With r2SCAN, we obtain for Mg3 Rh4 Ti1 in P4/mmm (+3.6% uniaxial strain along [001], other dimensions held) a mean distance to the nearest neighbour of 2.680 Å, a shortest distance from Mg to its first shell of neighbours of 2.661 Å and a longest distance from Mg to its first shell of neighbours of 2.738 Å.

With r²SCAN+rVV10, we obtain for S1 Se5 Sn3 in Cm (on the lattice of Pt3SSe5) a mean distance to the nearest neighbour of 2.603 Å and a mean distance from the Sn site to its 6 nearest neighbours of 2.626 Å.

With r2SCAN, we obtain for NaSbO3 (sodium antimonate) in Cmcm (+2% uniaxial strain along [010], other dimensions held) a mean distance to the nearest neighbour of 2.067 Å, a shortest distance from Sb to its first shell of neighbours of 1.979 Å and a longest distance from Sb to its first shell of neighbours of 2.003 Å.

With r2SCAN, we obtain for CdGaAsSe in R3m (on the lattice of CdGaSbSe) a mean distance to the nearest neighbour of 2.595 Å and a mean distance from the As site to its 4 nearest neighbours of 2.636 Å.

Calculations on β-niobium subcarbide (+1.12% shear strain between [11-20] and [1-100]) with r2SCAN yield a mean distance to the nearest neighbour of 2.182 Å, a shortest distance from Nb to its first shell of neighbours of 2.178 Å and a longest distance from Nb to its first shell of neighbours of 2.217 Å.

Calculations on Li1 Lu1 Sn2 in P4/nmm (on the lattice of LuZnSn2) with r2SCAN yield a mean distance to the nearest neighbour of 2.914 Å and a mean distance from the Li site to its 12 nearest neighbours of 3.010 Å.

With HSE06+D3, we obtain for C3S2 in Cmce (+1.5% shear strain between [100] and [010]) a mean distance to the nearest neighbour of 1.380 Å, a shortest distance from S to its first shell of neighbours of 1.542 Å and a longest distance from S to its first shell of neighbours of 1.542 Å.

Calculations on Cr4 Mo3 in C2/m (on the lattice of Ti4Mo3) with r2SCAN yield a mean distance to the nearest neighbour of 2.720 Å and a mean distance from the Cr site to its 14 nearest neighbours of 2.938 Å.

With PBEsol, we obtain for CaC2 (calcium acetylide) in I4/mmm (-3.6% biaxial strain in the (110) plane, other dimensions held) a mean distance to the nearest neighbour of 1.647 Å, a shortest distance from Ca to its first shell of neighbours of 2.431 Å and a longest distance from Ca to its first shell of neighbours of 2.776 Å.

With r2SCAN, we obtain for Au2 Br1 Cl1 I4 in Pm (on the lattice of Cu2I4BrCl) a mean distance to the nearest neighbour of 2.572 Å and a mean distance from the Au site to its 4 nearest neighbours of 2.708 Å.

Calculations on Cu3 Rh1 in I4/mmm (+1.2% shear strain between [100] and [001]) with r2SCAN yield a mean distance to the nearest neighbour of 2.555 Å, a shortest distance from Cu to its first shell of neighbours of 2.553 Å and a longest distance from Cu to its first shell of neighbours of 2.614 Å.

Calculations on Hg1 S3 Te1 Zn3 in R3m (+1.6% biaxial strain in the (0001) plane, other dimensions held) with r2SCAN yield a mean distance to the nearest neighbour of 2.429 Å, a shortest distance from Zn to its first shell of neighbours of 2.345 Å and a longest distance from Zn to its first shell of neighbours of 2.660 Å.

With PBEsol, we obtain for Fe1 Ni4 Pt1 in C2/m (+1.8% shear strain between [001] and [010]) a mean distance to the nearest neighbour of 2.471 Å, a shortest distance from Pt to its first shell of neighbours of 2.525 Å and a longest distance from Pt to its first shell of neighbours of 2.567 Å.

With r2SCAN, we obtain for MnAg3 in Pm-3m (on the lattice of MnPt3) a mean distance to the nearest neighbour of 2.766 Å and a mean distance from the Ag site to its 12 nearest neighbours of 2.766 Å.

Calculations on SrTiO3 in I4/m (+2% biaxial strain in the (001) plane, other dimensions held) with PBEsol yield a mean distance to the nearest neighbour of 1.939 Å, a shortest distance from Ti to its first shell of neighbours of 1.798 Å and a longest distance from Ti to its first shell of neighbours of 1.937 Å.

With r2SCAN, we obtain for 1T-palladium ditelluride (+1.5% shear strain between [0001] and [1-100]) a mean distance to the nearest neighbour of 2.712 Å, a shortest distance from Te to its first shell of neighbours of 2.712 Å and a longest distance from Te to its first shell of neighbours of 2.723 Å.

With PBEsol, we obtain for Ni4 Pt1 Rh5 in P3m1 (-3.6% uniaxial strain along [0001], other dimensions held) (remark: doubtful) a mean distance to the nearest neighbour of 2.467 Å, a shortest distance from Pt to its first shell of neighbours of 2.644 Å and a longest distance from Pt to its first shell of neighbours of 2.714 Å.

Calculations on SnGe5 in P21/m (+1.5% biaxial strain in the (001) plane, other dimensions held) with r2SCAN yield a mean distance to the nearest neighbour of 2.510 Å, a shortest distance from Sn to its first shell of neighbours of 2.623 Å and a longest distance from Sn to its first shell of neighbours of 2.658 Å.

With r2SCAN, we obtain for Al4 As3 Ga2 P3 in Pm (-1.5% biaxial strain in the (001) plane, other dimensions held) a mean distance to the nearest neighbour of 2.366 Å, a shortest distance from Al to its first shell of neighbours of 2.345 Å and a longest distance from Al to its first shell of neighbours of 2.439 Å.

With r2SCAN, we obtain for Cu2AuAl in P4/mmm (on the lattice of Pd2AuAl) a mean distance to the nearest neighbour of 2.683 Å and a mean distance from the Cu site to its 13 nearest neighbours of 2.829 Å.

With PBEsol, we obtain for Cu1 O3 P1 in P42/mnm a mean distance to the nearest neighbour of 1.647 Å.

With HSE06, we obtain for CsRbMnCl4Br2 in I-4m2 (on the lattice of CsKMnCl4Br2) a mean distance to the nearest neighbour of 2.628 Å and a mean distance from the Rb site to its 12 nearest neighbours of 3.672 Å.

Calculations on ScO2 (scandium dioxide) in C2/m (+2.4% biaxial strain in the (001) plane, other dimensions held) with HSE06 yield a mean distance to the nearest neighbour of 1.884 Å, a shortest distance from O to its first shell of neighbours of 1.436 Å and a longest distance from O to its first shell of neighbours of 2.170 Å.

With r2SCAN, we obtain for Au3 Pb1 Sr1 in P4/nmm (on the lattice of SrAu3Ge) a mean distance to the nearest neighbour of 2.771 Å and a mean distance from the Pb site to its 5 nearest neighbours of 2.662 Å.

With r2SCAN, we obtain for Hf11 Ru1 in Immm (on the lattice of Nb11Ru) a mean distance to the nearest neighbour of 2.704 Å and a mean distance from the Hf site to its first shell of neighbours of 2.983 Å.

Calculations on Ag2 Co1 Cu2 in I4/mmm (+2% biaxial strain in the (001) plane, other dimensions held) with PBEsol yield a mean distance to the nearest neighbour of 2.573 Å, a shortest distance from Cu to its first shell of neighbours of 2.472 Å and a longest distance from Cu to its first shell of neighbours of 3.000 Å.

Calculations on ordered Zn0.4Hg0.6Te in I-4m2 (on the lattice of Cd2Hg3Te5) with PBEsol yield a mean distance to the nearest neighbour of 2.790 Å and a mean distance from the Zn site to its 4 nearest neighbours of 2.733 Å.

Calculations on Cu2GeP2 in I-42d (on the lattice of Cu2SiP2) with r2SCAN yield a mean distance to the nearest neighbour of 2.251 Å and a mean distance from the Ge site to its 4 nearest neighbours of 2.286 Å.

With r2SCAN, we obtain for B6 Hf2 Mg1 in P6/mmm (on the lattice of MgTi2B6) a mean distance to the nearest neighbour of 1.970 Å and a mean distance from the Hf site to its 12 nearest neighbours of 2.407 Å.

Calculations on La1 P2 Pt2 Sr1 in P-3m1 (+2% biaxial strain in the (0001) plane, other dimensions held) with r2SCAN yield a mean distance to the nearest neighbour of 2.724 Å, a shortest distance from Sr to its first shell of neighbours of 3.315 Å and a longest distance from Sr to its first shell of neighbours of 3.326 Å.

With r²SCAN+D3(BJ), we obtain for Nb1 S4 Se2 Sn2 in C2/m (+1.5% biaxial strain in the (001) plane, other dimensions held) a mean distance to the nearest neighbour of 2.551 Å, a shortest distance from S to its first shell of neighbours of 2.518 Å and a longest distance from S to its first shell of neighbours of 2.635 Å.

Calculations on Bi2 Ni9 Zn1 in P4/mmm (on the lattice of Ni9ZnSb2) with r2SCAN yield a mean distance to the nearest neighbour of 2.510 Å and a mean distance from the Bi site to its 12 nearest neighbours of 2.618 Å.